We ran r2SCAN+rVV10 on the etch step (*O)SiF3 + HF(g) + HF(g) → *OH + HF(g) + SiF4(g) (HF breaking the last Si-O back bond, with a second HF as the proton's relay; once the site has reacted with 2 HF) on (101) α-cristobalite SiO₂ bearing 4.9 NH₂ groups per nm² (periodic slab with a lateral area of 1.63 nm²) (remark: the surface is metastable, as it has a lower form) and found that its bond length d_O–H in the product for the bond formed in the reaction is 0.96 Å.